Computed values

Compound  Case  Method  Remark  Result
amorphous SiO2 with 4.1 OH per nm², carrying the product of O-H* + Ru(C6H6)(chd) → O-Ru(C6H6)(chd·H)*  reaction Ru(C6H6)(chd·H)* + H2 → RuH(C6H6)(chd·H)* + H* (with that H on an atom that held the fragment, and then RuC12H16 leaves to the gas), 1.45 nm² cell  r²SCAN+rVV10  not checked against measurements; a lower path may exist; one patch of a glass that a learned potential made; the precursor's own reaction is doubtful; the reference surface relaxed to a lower form; the slab has a lower form  ΔE‡ (from the adsorbed state) 0.84 eV; ΔETS (vs. separated reactants) 0.75 eV
Si(110):H (1 H per top Si)  etch step (*Si)(*SiH)2SiH + HF(g) + H2O(g) → (*SiH)2SiHF + *SiH + H2O(g) (HF breaking the Si-Si back bond, with H2O as the proton's relay), 1.25 nm² surface cell  HSE06-D3(BJ)//r²SCAN+rVV10 with a CCSD(T) cluster correction  r2SCAN+rVV10 missed its lab check on barriers; a higher saddle may lie on the way; the saddle covers only part of the step  intrinsic activation barrier (referenced to the adsorbed reactants) 1.92 eV; transition state energy ETS referenced to the free reactants 1.34 eV; backward barrier from the surface-bound products 2.09 eV